DFT results

With DFT-HSE06, we obtain for N<sub>O</sub> (site 3 of 4) in Ti<sub>6</sub>O<sub>7</sub> (C2/m) (1 in 14) (remark: doubtful: the cell isn't fully relaxed) a density of states within about 0.4 eV of the Fermi level of 0.240 states/eV per atom. With r2SCAN+SOC, we obtain for neutral V<sub>N</sub> in Zr<sub>4</sub>BN<sub>3</sub> (Pm-3m) (32-atom cell) a density of states within about 0.4 eV of the Fermi level of 0.289 states/eV per atom.